First-principles data

compound, space group, case, functional, result, observed
BaPt₃Ag₂, P6/mmm, -, MACE-MPA-0 (machine-learned potential), G_Hill 42.65 GPa; Hill-averaged Young's modulus 112.3 GPa; C11 157.4 GPa; C12 68.24 GPa; C13 71.16 GPa; C33 186.2 GPa, -
ZrSnS₃Se, C2/m, -, PET-OMAD-S (machine-learned potential), G_Hill 23.80 GPa; Hill-averaged Young's modulus 59.05 GPa; Poisson's ratio ν_H in the Hill approximation 0.241; aggregate compressional wave velocity V_P 3.923 km s⁻¹; polycrystalline transverse sound velocity 2.292 km s⁻¹; Debye characteristic temperature from elastic data 264.1 K, -
Na₂H₂S, C2/c, -, GGA-PBEsol, G_Hill 14.26 GPa; Hill-averaged Young's modulus 36.78 GPa; Poisson's ratio ν_H in the Hill approximation 0.290; aggregate compressional wave velocity V_P 5.106 km s⁻¹; polycrystalline transverse sound velocity 2.778 km s⁻¹, -
ordered Rb₁.₅Na₁.₅As, R3̄m, -, GGA-PBEsol, G_Hill 5.13 GPa; Hill-averaged Young's modulus 13.54 GPa; C11 19.43 GPa; C12 6.71 GPa; C13 7.80 GPa; C33 31.23 GPa, -
Cs₂Na₃LiSbAs, Pm, -, PET-OMat-S (machine-learned potential), G_Hill 6.36 GPa; Hill-averaged Young's modulus 16.28 GPa; Poisson's ratio ν_H in the Hill approximation 0.280; aggregate compressional wave velocity V_P 2.583 km s⁻¹; polycrystalline transverse sound velocity 1.427 km s⁻¹; Debye characteristic temperature from elastic data 143.7 K, -
Ag₂ZnGeSe₂Te₂, C2, -, SevenNet-0 (machine-learned potential), G_Hill 8.02 GPa; Hill-averaged Young's modulus 22.63 GPa; Poisson's ratio ν_H in the Hill approximation 0.410; aggregate compressional wave velocity V_P 3.076 km s⁻¹; polycrystalline transverse sound velocity 1.201 km s⁻¹; Debye characteristic temperature from elastic data 132.5 K, -
Zn₅S₂SeTe₂, R3m, -, GGA-PBEsol, G_Hill 27.57 GPa; Hill-averaged Young's modulus 71.88 GPa; C11 99.45 GPa; C12 43.98 GPa; C13 36.43 GPa, -
Sc2TiTe4, Cmmm, -, PET-OMat-S (machine-learned potential), G_Hill 27.70 GPa; Hill-averaged Young's modulus 68.92 GPa; Poisson's ratio ν_H in the Hill approximation 0.244; aggregate compressional wave velocity V_P 3.852 km s⁻¹; polycrystalline transverse sound velocity 2.241 km s⁻¹; Debye characteristic temperature from elastic data 244.1 K, -
NbMo5Ir2, P-4m2, -, MACE-MPA-0 (machine-learned potential), G_Hill 81.66 GPa; Hill-averaged Young's modulus 218.8 GPa; C11 405.9 GPa; C12 163.5 GPa; C13 144.4 GPa; C33 340.1 GPa, -
ScGaCu₂O₄, P6̄m2, periodic 2/2 multilayer, PET-MAD-S 1.6 (machine-learned potential), G_Hill 55.59 GPa; Hill-averaged Young's modulus 149.1 GPa; Poisson's ratio ν_H in the Hill approximation 0.341; aggregate compressional wave velocity V_P 6.543 km s⁻¹; polycrystalline transverse sound velocity 3.217 km s⁻¹; Debye characteristic temperature from elastic data 472.2 K, -
NaGaGe, P63/mmc, -, GGA-PBEsol, G_Hill 23.97 GPa; Hill-averaged Young's modulus 58.63 GPa; C11 134.7 GPa; C12 38.31 GPa; C13 6.46 GPa, -
Hf4Ge4Se3S, I4mm, -, PET-OMat-S (machine-learned potential), G_Hill 70.50 GPa; Hill-averaged Young's modulus 174.6 GPa; maximum zone-centre vibrational frequency of the computational cell 250.9 cm⁻¹; mixing energy relative to HfGeSe and HfGeS in the P4/nmm structure 9.367 meV per atom; Poisson's ratio ν_H in the Hill approximation 0.238; aggregate compressional wave velocity V_P 4.660 km s⁻¹, -
Rh₂CuAl₅, Pm, -, MACE-MPA-0 (machine-learned potential), G_Hill 58.54 GPa; Hill-averaged Young's modulus 153.5 GPa; Poisson's ratio ν_H in the Hill approximation 0.311; aggregate compressional wave velocity V_P 6.021 km s⁻¹; polycrystalline transverse sound velocity 3.152 km s⁻¹; Debye characteristic temperature from elastic data 433.1 K, -
cotunnite (PbCl2), Pnma, -, GGA-PBEsol, G_Hill 10.47 GPa; Hill-averaged Young's modulus 28.03 GPa; Poisson's ratio ν_H in the Hill approximation 0.338; aggregate compressional wave velocity V_P 2.665 km s⁻¹; polycrystalline transverse sound velocity 1.319 km s⁻¹, "shear modulus 10.24 GPa (orthorhombic, 298 K, Hill average of single-crystal constants, Brillouin scattering elastic constants), Poisson's ratio 0.342 (orthorhombic, single crystal, 298 K, isotropic Hill average from single-crystal elastic constants, Brillouin scattering), longitudinal speed of sound 2.698 km/s (orthorhombic, single crystal, 298 K, isotropic Hill average from single-crystal elastic constants, Brillouin scattering), transverse speed of sound 1.323 km/s (orthorhombic, single crystal, 298 K, isotropic Hill average from single-crystal elastic constants, Brillouin scattering)"
Cd₃Zn₂Se₂Te₃, R3m, -, GGA-PBEsol, G_Hill 17.12 GPa; Hill-averaged Young's modulus 45.84 GPa; C11 72.41 GPa; C12 34.43 GPa; C13 32.30 GPa; C33 84.80 GPa, -
LaNbS₄, C2/c, -, MACE-MPA-0 (machine-learned potential), G_Hill 21.60 GPa; Hill-averaged Young's modulus 57.56 GPa; Poisson's ratio ν_H in the Hill approximation 0.333; aggregate compressional wave velocity V_P 4.534 km s⁻¹; polycrystalline transverse sound velocity 2.271 km s⁻¹; Debye characteristic temperature from elastic data 263.7 K, -
Rb2ZnSe2, Ibam, -, GGA-PBEsol, G_Hill 9.77 GPa; Hill-averaged Young's modulus 25.50 GPa; maximum zone-centre vibrational frequency of the computational cell 219.2 cm⁻¹; Poisson's ratio ν_H in the Hill approximation 0.305; aggregate compressional wave velocity V_P 2.890 km s⁻¹; polycrystalline transverse sound velocity 1.530 km s⁻¹, -
TaPtAl, I4mm, -, PET-OMat-S (machine-learned potential), G_Hill 80.16 GPa; Hill-averaged Young's modulus 211.0 GPa; C11 289.8 GPa; C12 119.0 GPa; C13 162.3 GPa; C33 256.4 GPa, -
HfMn₂S₆, P3̄m1, -, rVV10, G_Hill 26.07 GPa; Hill-averaged Young's modulus 64.09 GPa; C11 136.6 GPa; C12 28.84 GPa; C13 13.90 GPa; C33 38.02 GPa, -
RuRhAl₂, P4/mmm, -, PET-OMAD-S (machine-learned potential), G_Hill 111.7 GPa; Hill-averaged Young's modulus 282.1 GPa; C11 348.7 GPa; C12 111.8 GPa; C13 133.2 GPa; C33 330.7 GPa, -
MgCuZn2Se4, I-42m, -, PET-OMAD-S (machine-learned potential), G_Hill 17.35 GPa; Hill-averaged Young's modulus 47.47 GPa; C11 73.63 GPa; C12 51.29 GPa; C13 52.65 GPa; C33 77.99 GPa, -
cubic dititanium carbide, -, -, PET-OMAD-S (machine-learned potential), G_Hill 85.89 GPa; Hill-averaged Young's modulus 213.4 GPa; C11 200.3 GPa; C12 107.2 GPa; C44 129.3 GPa; Poisson's ratio ν_H in the Hill approximation 0.243, -
Mg₃Pt₂In, P4/mmm, -, MACE-MPA-0 (machine-learned potential), G_Hill 24.03 GPa; Hill-averaged Young's modulus 64.45 GPa; C11 94.93 GPa; C12 52.08 GPa; C13 60.04 GPa; C33 75.86 GPa, -
SrTiP₂O₈, P3̄, -, SevenNet-l3i5 (machine-learned potential), G_Hill 20.32 GPa; Hill-averaged Young's modulus 52.38 GPa; Poisson's ratio ν_H in the Hill approximation 0.289; aggregate compressional wave velocity V_P 4.487 km s⁻¹; polycrystalline transverse sound velocity 2.445 km s⁻¹; Debye characteristic temperature from elastic data 343.1 K, -